DFT results

cubic Sr₂MgReO₆ (Fm3̄m); PBE; density: 6.315 g/cm^3; mean NN distance: 2.123 Å; a: 7.972 Å; average distance from the Mg site to its 6 nearest neighbors: 2.052 Å
tetragonal ordered Ge₀.₅Sn₀.₅Se (P4mm); rev-vdW-DF2; density: 5.623 g/cm^3; mean NN distance: 2.762 Å; a: 5.002 Å; average distance from the Se site to its 4 nearest neighbors: 2.802 Å
tetragonal MoCu (P4/mmm); PBE; density: 9.521 g/cm^3; mean NN distance: 2.593 Å; a: 2.593 Å; unit-cell edge length c: 4.137 Å; average distance from the Mo site to its 12 nearest neighbors: 2.707 Å
ScAl3N4 (Pmm2); PBE; density: 3.260 g/cm^3; mean NN distance: 1.932 Å; a: 3.190 Å; lattice parameter b: 6.457 Å; unit-cell edge length c: 4.500 Å; average distance from the Sc site to its 4 nearest neighbors: 2.080 Å